DFT results

Formula & Functional & Remark & Result \\
\hline
R-3 Mo3Te4(01-12) on P42/nmc ZrO2(100), fit 2 & r2SCAN+rVV10 & this method failed a lab check: work of separation & work of separation 0.404 J/m² \\
cubic CaS(100) deposited on tetragonal TmOI(001), coincidence cell 2 & r2SCAN+rVV10 with HSE06 band edges & 4f levels left out & valence band lineup (CaS measured from TmOI) 1.43 eV; conduction band lineup (CaS measured from TmOI) 0.814 eV \\